Computed values

Q: What does r2SCAN+D3(BJ)-ATM give for N substituting for C in Ge5Si2C (space group Cmm2) (1 in 4)?
A: The density of states within about 0.4 eV of the Fermi level is 0.117 states/eV per atom.

Task: estimate the AM05 result for Ti2IrNiCu2Al2 (space group P-4m2).
Answer: density of states within about 0.4 eV of the Fermi level 0.574 states/eV per atom

Task: estimate the r2SCAN-L result for LaIrCoSi2 (space group I-4m2).
Answer: density of states within about 0.4 eV of the Fermi level 0.562 states/eV per atom

Task: estimate the BEEF-vdW result for a Ga_Al center (site 3 of 4) in TiNi2Al5 (space group P2/m) (site fraction 1/20).
Answer: density of states within about 0.4 eV of the Fermi level 0.607 states/eV per atom

Task: estimate the HISS result for a Va_Mo^{×} center in VMo (space group Fd-3m) (calculated in a cell of 32 atoms).
Answer: density of states within about 0.4 eV of the Fermi level 0.731 states/eV per atom

Task: estimate the MVS result for La2Pd6BSn (space group C2/m).
Answer: density of states within about 0.4 eV of the Fermi level 0.471 states/eV per atom

Q: What does DFT-HSE06 give for YCu2Zn3 (space group P6/mmm)?
A: The density of states within about 0.4 eV of the Fermi level is 0.394 states/eV per atom.

Task: estimate the DFT-PBEsol result for a Cu_Ag center (next to 2 Ag, 6 Al, 2 Mo and 2 Nb) in NbMoAg2Al4 (space group Pmm2) (site fraction 1/8).
Answer: density of states within about 0.4 eV of the Fermi level 0.645 states/eV per atom

Task: estimate the TM result for HfNbSn2S8 (space group P3m1).
Answer: density of states within about 0.4 eV of the Fermi level 0.202 states/eV per atom

Task: estimate the DFT-PBEsol result for a Pd_Ni center (site 3 of 3) in LaY2Ni9 (space group C2/m) (site fraction 1/27).
Answer: density of states within about 0.4 eV of the Fermi level 0.987 states/eV per atom

Task: estimate the MS-B86bl result for AgAl7 (space group Fm-3m).
Answer: density of states within about 0.4 eV of the Fermi level 0.345 states/eV per atom

Task: estimate the DFT-PBEsol result for Pd13Pt2Au18 (space group P1) (middle dopant–dopant configuration).
Answer: density of states within about 0.4 eV of the Fermi level 0.798 states/eV per atom and interaction energy of the pair (negative for attraction) 0.180 eV

Q: What does r2SCAN+SOC give for a Pb_Ti center (14-fold site) in Ti (space group P6/mmm) (site fraction 1/36) (remark: doubtful: the average over energy may be far from the value at the Fermi level itself, and can even change the other way)?
A: The density of states within about 0.4 eV of the Fermi level is 1.039 states/eV per atom.

Q: What does r2SCAN+SOC give for Si substituting for C in W2Cr2CN3 (space group P-6m2) (1 in 4)?
A: The density of states within about 0.4 eV of the Fermi level is 0.532 states/eV per atom.

Q: What does HSE06+D3(BJ) give for a Ta_Zr^{×} center in ZrTaSeTe3 (space group P3m1) (calculated in a cell of 24 atoms)?
A: The density of states within about 0.4 eV of the Fermi level is 0.403 states/eV per atom.

Q: What does PBEsol+D3(BJ) give for an Al_Sn center in La4Sn3 (space group I-43d) (site fraction 1/12)?
A: The density of states within about 0.4 eV of the Fermi level is 0.793 states/eV per atom.

Task: estimate the DFT-HSE06 result for a Ta_Nb center (next to 6 Nb and 2 Ti) in TiNb8 (space group I4/mmm) (site fraction 1/24).
Answer: density of states within about 0.4 eV of the Fermi level 1.172 states/eV per atom

Task: estimate the DFT (LDA) result for an In_Cd center in Na6CdGe2 (space group C2/m) (site fraction 1/4).
Answer: density of states within about 0.4 eV of the Fermi level 0.238 states/eV per atom

Q: What does r2SCAN-L give for Ga substituting for Al (next to 6 Al and 6 Nb) in Nb3Al5 (space group P4/mmm) (1 in 20)?
A: The density of states within about 0.4 eV of the Fermi level is 0.432 states/eV per atom.

Task: estimate the DFT-PBEsol result for a neutral In-on-Ga antisite (site 1 of 2) in Ba2InGa3 (space group Fmmm) (24-atom cell).
Answer: density of states within about 0.4 eV of the Fermi level 0.654 states/eV per atom

Task: estimate the DFT-HSE06 result for a neutral Sc vacancy in ScZn2 (space group P63/mmc) (36-atom cell).
Answer: density of states within about 0.4 eV of the Fermi level 0.513 states/eV per atom

Task: estimate the DFT (LDA) result for Ti2CO (space group I4_1/amd).
Answer: density of states within about 0.4 eV of the Fermi level 0.388 states/eV per atom

Task: estimate the DFT-PBEsol result for Al4Ti3C6 (space group R-3m).
Answer: density of states within about 0.4 eV of the Fermi level 0.174 states/eV per atom, shear modulus (Hill average) 128.3 GPa, Young's modulus (Hill average) 318.7 GPa, elastic constant C11 391.7 GPa, elastic constant C12 158.0 GPa and elastic constant C13 94.55 GPa

Task: estimate the AM05 result for Ta3InB2 (space group P6_3/mmc).
Answer: density of states within about 0.4 eV of the Fermi level 0.293 states/eV per atom